[GGA-PBEsol] FePdSb4 (P21/c), (001) surface, 6.4 Å film: mean distance to the nearest neighbour = 2.562 Å, distance between the film's outermost nuclei = 4.032 Å, shortest distance between two atoms = 2.539 Å
[GGA-PBEsol] FeCo2Ni (P4/mmm): density of states within about 0.4 eV of the Fermi level = 1.031 states/eV per atom, spin polarisation near the Fermi level = -38.11 %, largest spin moment on one atom = 2.588 μB
[MS-B86bl] Pd2Au2Ag3 (C2/m), (100) surface, 8.8 Å film: density of states within about 0.2 eV of the Fermi level = 0.287 states/eV per atom
[HSE] TaVSi2As2 (P4mm, #99), Ta_As⁰ defect (next to 4 As, 4 Ta and 1 V), calculated in a cell of 24 atoms: density of states within about 0.4 eV of the Fermi level = 0.193 states/eV per atom
[TM] ordered Cd0.2Hg0.8Se0.2Te0.8 (Imm2, #44), (0 1 0) surface, 9.1-Å-thick slab: electron affinity = 4.26 eV
[r²SCAN] HfIn2 (Cmmm, #65), (0 1 0) surface, 13.5-Å-thick slab: mean distance to the nearest neighbour = 3.020 Å, distance between the film's outermost nuclei = 11.90 Å, shortest distance between two atoms = 2.957 Å
[LDA] Pb6Te3Se2S (Pmm2, #25): energy of formation = -0.43 eV/atom
[LDA] Cu3Al4 (R3m), (11-20) surface, 5.5 Å film (remark: doubtful: the cells may differ in a second way, such as a distortion that only some of them made, so their differences needn't come from the stated change): density of states within about 0.2 eV of the Fermi level = 0.443 states/eV per atom
[GGA-PBEsol] SrSe3 (P-421m): onset of strong absorption (10 per μm) = 1.754 eV, reflectance at 589 nm = 42.23 %, refractive index at 589 nm = 4.495, extinction coefficient at 589 nm = 0.964, refractive index at 193 nm = 1.604, extinction coefficient at 193 nm = 1.976
[GGA-PBEsol] BaTiS4 (C2/c, #15): lattice constant a = 6.926 Å, lattice constant b = 16.66 Å, lattice constant c = 5.586 Å, density = 3.245 g/cm³, mean distance to the nearest neighbour = 2.319 Å, β of the conventional cell = 95.56 °
[r²SCAN+rVV10] Mn9Si2Ge (P-3m1, #164): energy of formation = -0.17 eV/atom
[r²SCAN] Pt2Al3 (P-3m1, #164), Pb_Pt defect, 1 of 18 replaced: density of states within about 0.4 eV of the Fermi level = 0.160 states/eV per atom
[r²SCAN+SOC] WIr8 (I4/mmm), (001) surface, 5.8 Å film (remark: doubtful: it includes the strain energy of another functional's geometry): surface energy = 3.39 J/m2
[r²SCAN+SOC] Ta2V3Sn (P6_3/mmc, #194), H_i⁰ defect, 36-atom supercell, elemental reference states (remark: doubtful: it includes the strain energy of another functional's geometry): defect formation energy = -0.70 eV
[r²SCAN] In4GaAl2P7 (Imm2, #44), S_P defect (site 3 of 7), 1 of 14 replaced: lattice constant a = 4.077 Å, lattice constant b = 4.038 Å, lattice constant c = 39.93 Å, mean distance from the doped site to its 4 nearest neighbours = 2.540 Å, change in volume per atom = 0.555 %
[PET-OMat-S (machine-learned potential)] ordered Ga0.5Al0.5P0.75Sb0.25 (Amm2, #38), Va_Ga⁰ defect (next to 2 P and 2 Sb), 32-atom supercell, elemental reference states: defect formation energy = 2.00 eV
[GGA-PBEsol] LiRhSe2 (P-3m1, #164): elastic constant C13 = 38.57 GPa, elastic constant C33 = 64.82 GPa, elastic constant C44 = 32.88 GPa, Poisson's ratio (Hill average) = 0.261, longitudinal speed of sound in a polycrystal = 4.184 km/s, transverse speed of sound in a polycrystal = 2.380 km/s
[r²SCAN] MgV5Ru6 (Immm, #71): lattice constant a = 4.244 Å, lattice constant b = 5.995 Å, lattice constant c = 12.68 Å, density = 9.116 g/cm³, mean distance to the nearest neighbour = 2.561 Å, shortest distance between two atoms = 2.553 Å
[r²SCAN] AuAgIn (I4mm, #107): density of states within about 0.2 eV of the Fermi level = 0.244 states/eV per atom
[r²SCAN+D3(BJ)] β-MoSi2 (P6_222, #180), Ir_Si defect, 1 of 18 replaced: calculated gap between filled and empty levels = 0.000 eV
[HSE] Pt5B2 (P-1): density of states within about 0.4 eV of the Fermi level = 0.295 states/eV per atom
[GGA-PBEsol] Ag3Sn (P6_3/mmc, #194), (0001) surface, 9.5-Å-thick slab (remark: doubtful): work function = 4.45 eV
[r²SCAN+D4] ordered Ga0.2Al0.8P0.2As0.8 (Imm2, #44), (1 0 0) surface, 8.0-Å-thick slab: ionization energy = 5.66 eV
[SOGGA] RuCoNi (C2/m, #12), (1 0 0) surface, 5.2-Å-thick slab (remark: doubtful: it includes the strain energy of another functional's geometry): surface energy = 2.82 J/m2